Calculated properties

When the band of the Si-O stretch of O bonded to Mg and Si (the higher in wavenumber of 2 such; one mode per cell) at the reacting site before the step Mg-O-H* + HfCl4 → Mg-O-HfCl3* + HCl (earlier: MgCp2 binds at O-H and loses Cp as CpH, then H2O replaces the grafted group's Cp with OH, releasing CpH) on hydroxylated (101) face of α-cristobalite SiO2 with 4.9 OH nm⁻² present as single silanols (in-plane cell area of 1.6 nm²) is calculated with PBEsol (remark: such values missed their lab check in r2SCAN+rVV10; other bonds also changed, which the equation doesn't show), the harmonic vibrational frequency is 1086 cm^-1.